DFT results

We ran r2SCAN+rVV10 on gurimite (barium orthovanadate) and found that its total magnetic moment per atom is 0.00 μB per atom. When AsHf2Te2 (No. 166) is calculated with optB86b-vdW, the total magnetic moment per atom is 0.00 μB per atom. When Cu8Sn3VSe4S8 (Cm) is calculated with r2SCAN (remark: the magnetic order is undecided), the total magnetic moment per atom is 0.04 μB per atom. We ran PBEsol on Hf4NiGe4 (C2/m) and found that its total magnetic moment per atom is 0.00 μB per atom.